First-principles data

crystal	system	theory	remark	result
clean W(110)	surface W atom (bonded to 10 W, and to Mo of the adsorbate; level with the adsorbate-free surface's top heavy atom) beside reacted MoF6 (split into F4Mo (on W) and 2 × F (on W)), coverage 0.88 per nm²	RPBE ΔSCF on r²SCAN+rVV10 geometries	its lab check passed, but had no case like this; other products may be lower	EB(W 4f7/2) (EF = 0, calibrated to one experimental line) 31.04 eV; XPS chemical shift of W 4f7/2 from the substrate component -0.35 eV
W(110)/amorphous HfO2/W(110) stack	mean line of the regular W atoms inside the electrode in a stack	LAK ΔSCF on r²SCAN geometries	one small model of the interface; the stack has a lower, rebuilt form	EB(W 4f7/2) relative to EF, calibrated to one measured peak 31.16 eV
bare NiAl (110) substrate	W atom (bonded to 5 Cl, and to Ni of the surface) of intact adsorbed WCl5, coverage 1.08 per nm²	r²SCAN ΔSCF on r²SCAN+rVV10 geometries	its lab check passed, but had no case like this; its calibration, in a metal, may not carry over; about the mean of a spin-split line; may include a change of magnetic state; less sure for a transition metal in a compound	EB(W 4f7/2) (EF = 0, calibrated to one experimental line) 32.09 eV
orthorhombic Hf0.5Zr0.5O2 between W(001) electrodes with 6.0 more O per nm²	W atom (bonded to 2 O at 2.13 to 2.17 Å, 1 Cl at 2.44 Å and 7 W at 2.62 to 3.27 Å; bonded to the added Cl; in the electrode's outer plane that the polarization points towards) at Cl on O's site (1.5 Å into the orthorhombic Hf0.5Zr0.5O2 from the electrode's outer plane that the polarization points towards) in a stack	LAK ΔSCF on r²SCAN geometries	atoms' shifts narrowly missed their lab check; one small model of the interface; the stack has a lower, rebuilt form; includes a wider rearrangement of the stack	EB(W 4f7/2) relative to EF, calibrated to one measured peak 31.40 eV; W 4f binding energy shift with respect to the average peak position within the electrode without the defect 0.37 eV
Mo(110)-(2×1) with 0.5 ML of O in threefold hollow sites	W atom (in C5O5W; bonded to 5 C, and to O of the surface) of reacted W(CO)6 (split into C5O5W (on Mo and O) and CO (on Mo)), coverage 0.89 per nm²	PBEsol ΔSCF on r²SCAN+rVV10 geometries	its lab check passed, but had no case like this; its calibration, in a metal, may not carry over; other products may be lower; less sure for a transition metal in a compound	EB(W 4f7/2) (EF = 0, calibrated to one experimental line) 31.45 eV
bare RuAl (110) substrate	W atom (bonded to 6 C, and to 2 Al of the surface) of intact adsorbed W(CO)6, coverage 1.00 per nm²	PBEsol ΔSCF on r²SCAN+rVV10 geometries	its lab check passed, but had no case like this; its calibration, in a metal, may not carry over; at best metastable, as a reacted form is lower; less sure for a transition metal in a compound	EB(W 4f7/2) (EF = 0, calibrated to one experimental line) 31.16 eV
α-cristobalite SiO2 (101) with silanol number αOH = 4.9 nm⁻² (single silanols)	W atom (in F4H2NW; bonded to 4 F and N, and to O of the surface) of the adsorbed product of the step O-WF5* + NH3 → O-WF4(NH2)* + HF (earlier: WF6 binds at O-H and loses F as HF), coverage 0.61 per nm²	r²SCAN ΔSCF on r²SCAN+rVV10 geometries	its lab check passed, but had no case like this; its calibration, in a metal, may not carry over; the product may have lower forms; less sure, as electrons probably drifted into a level that the hole pulls down; functionals disagree widely; less sure for a transition metal in a compound	W 4f7/2 BE (vs. E_vac of the adsorbate-free surface, one-point calibration to experiment) 42.91 eV